Calculated properties

crystal  symmetry  case  method  remark  result
freestanding (011)-oriented HfO₂ thin film 6 cation layers thick, cut from the ferroelectric orthorhombic Pca2_1 phase  -  polarization along c, per 37 Å² cell: 3 H₂O on each side, 1 H⁺ removed from the positive side and added to the negative side  PBEsol on r2SCAN+rVV10 geometries  not checked against measurements  surface energy (mean of both faces, relative to the crystal and free H2O at 0 K) -0.2 J/m2; energy relative to the bulk monoclinic (P21/c) phase and free H2O at 0 K -34.2 meV per cation; energy of the crystal that it was cut from relative to the bulk monoclinic (P21/c) phase 60.0 meV per cation; energy change from the bare film (per cell, taking up H2O, negative if favorable) -9.658 eV
Tl_i in amorphous SiO₂  -  midgap Fermi level  r2SCAN  not checked against measurements; a learned potential made the glass  most stable charge state 1 e
gas-phase unimolecular decomposition of the ZrCl₄(CO) cation to the ZrCl₄ cation and neutral CO  -  -  ωB97M-V//ωB97X-D3(BJ)  not checked against measurements  dissociation energy at 0 K 0.94 eV
gaseous Sn(tBu)⁻  -  triplet, anion of: (tert-butyl)tin  PBE0-D3(BJ)//ωB97X-D3(BJ)  the singlet is spin-contaminated, so the true gap is probably about twice this  electronic energy of the singlet relative to the triplet 0.22 eV
amorphous In-Zn oxide (In:Zn = 1:1)  -  Zn atom (with a share of the trapped electrons; neighbours O at 1.98, 2.06 and 2.10 Å; nearest metal Zn at 2.62 Å; 4.12 Å from the defect) at interstitial H (charge -1; as a hydroxyl; nearest metals Zn at 2.0 Å, In at 2.4 Å, In at 2.7 Å, In at 2.7 Å and In at 3.0 Å)  r2SCAN  a learned potential made the glass; metals trap two of the electrons, and in HSE06 such forms are almost never as stable as charge +1  gain of s electrons in the atom's sphere (relative to the same atom without the defect) 0.05
the aqueous oxidation of the Si-Si bond of Si(OH)F2-SiH3 (a cluster model of silicon) by H2O2  -  3 further explicit waters, etchant at 1 mol/L, multistep oxidation  LC-ωPBE-D3(BJ)/SMD//B3LYP-D4  this method missed its lab check; the change with temperature is unreliable  log10 of the Eyring rate per bond in s⁻¹ (80 °C, 1 mol/L of etchant) -2.7
indium gallium zinc oxide  R3m  substitutional La on the In site, ordered approximant, 1×10²⁶ neutral defects/m³  HSE06 (partly with r2SCAN force constants) + T-matrix and Boltzmann transport  the same calculation in r2SCAN missed its lab check; the real, disordered material conducts heat much less well  mean phonon-defect scattering rate (0.5 THz) 0.0065 ns⁻¹; mean phonon-defect scattering rate (1 THz) 0.12 ns⁻¹; mean phonon-defect scattering rate (1.5 THz) 1.9 ns⁻¹; mean phonon-defect scattering rate (2 THz) 30 ns⁻¹; mean phonon-defect scattering rate (3 THz) 28 ns⁻¹; mean phonon-defect scattering rate (4 THz) 45 ns⁻¹
a rearranged form of amorphous SiO2 with F, after adsorbing 1.4 HF per nm²  -  1.45 nm² cell  r2SCAN+rVV10  a rebuilt layer, which a real surface needn't reach; from a provisional projection; one patch of a glass that a learned potential made  mean ICOHP of the intact back bonds to Si before the modification (surface O bonded to 1 H of the added atoms) -8.94 eV; mean ICOHP of the intact back bonds to Si after the modification (surface O bonded to 1 H of the added atoms) -9.32 eV
wurtzite Al₀.₇₅Sc₀.₂₅N with Ca on 6.25% of the cation sites and compensating vacancies on 2.08% of the N sites  -  zero stress, single Al₃₃Sc₁₂Ca₃N₄₇ SQS, monodomain state  r2SCAN+rVV10  not checked against measurements  piezoelectric constant e33 2.57 C/m²; piezoelectric constant e31 -0.61 C/m²; piezoelectric constant e15 -0.33 C/m²; piezoelectric constant e31,f of a clamped film -2.02 C/m²
magnesium oxide  -  substitutional C on the O site, charge +3, spin 1/2, about Cs symmetry, nucleus: Mg with 5 O at 1.96 to 2.15 Å and 1 C at 2.19 Å, 2.19 Å from the atom with the most spin, mean of 2 alike  PBEsol on HSE06 geometries  this charge is never the stable one; the isotropic part lacks core polarization  isotropic ²⁵Mg hyperfine coupling a -0.57 MHz; axial ²⁵Mg hyperfine coupling b (A∥ = a + 2b) -0.57 MHz
gas-phase reaction Al(CH3CH(CH2)CH3)2Cl → Al(CH3CH(CH2)CH3)(CH3)Cl + CH3CHCH2  -  -  transition-state theory on ωB97M(2)//PBE0-D3(BJ) with Lindemann falloff  the same calculation in ωB97M-V missed its lab check on main-group rates  log10 of the rate constant in s⁻¹ (300 °C, in 100 Pa of N2) -1.5
bare Si(100), with buckled dimers (p(2×2))  -  C atom (in C3H9Si; bonded to 3 H and Si; one of 3 alike) of the adsorbed product of the step SiMe3(NMe2) → SiMe3* + NMe2*, coverage 0.85 per nm²  HSE06 ΔSCF on r2SCAN+rVV10 geometries  not checked against measurements; the product may have lower forms  core-level C 1s binding-energy shift (relative to C bonded to 3 H and Si in gaseous SiMe3(NMe2)) -0.48 eV